Simulation summary

Calculations on intermetallic CoPt4Ni4(100) surface (I4/mmm) (15.8 Å film) with GGA-PBEsol yield a net magnetic moment μ of 0.70 μ_B/atom.
With LDA, we obtain for a two-dimensional (2D) nanosheet of rhodium manganese telluride RhMn3Te8 (R-3m) (1 layer) a net magnetic moment μ of 0.66 μ_B/atom.
Calculations on the (101) surface of WFe5Al4 (P4/mmm) (11.3 Å film) with BEEF-vdW yield a net magnetic moment μ of 0.35 μ_B/atom.
With vdW-DF, we obtain for iron metagermanate clinopyroxene a net magnetic moment μ of 0.80 μ_B/atom.
With r²SCAN, we obtain for NpS (Fm-3m) a net magnetic moment μ of 2.10 μ_B/atom.
Calculations on intermetallic FePt5 (P4/mmm) with LDA yield a net magnetic moment μ of 0.55 μ_B/atom.
With LDA, we obtain for a (0001)-cut slab of intermetallic RuIr2Co2 (about 10 Å thick (on the ordered crystal's own axes), with Ag for the outermost Ir) a net magnetic moment μ of 0.44 μ_B/atom.
With r²SCAN, we obtain for a (010)-cut slab of intermetallic MnIr5 (about 11 Å thick, with Co for the outermost Ir) a net magnetic moment μ of 1.14 μ_B/atom.
Calculations on the (010) surface plane of scandium manganese palladium germanide Sc3Mn2PdGe3 (Amm2) (22.5 Å film) with vdW-DF2 (remark: not the ground state) yield a net magnetic moment μ of 0.47 μ_B/atom.
With rMS-RPBEl, we obtain for the molybdenum cobalt germanide MoCo3Ge4 (R3) a net magnetic moment μ of 0.29 μ_B/atom.
With r²SCAN, we obtain for intermetallic TiRhCoSn (F-43m) (remark: not the ground state) a net magnetic moment μ of 0.50 μ_B/atom.
With LDA, we obtain for the lanthanum iron cobalt germanide La2FeCoGe4 (Pm) a net magnetic moment μ of 0.00 μ_B/atom.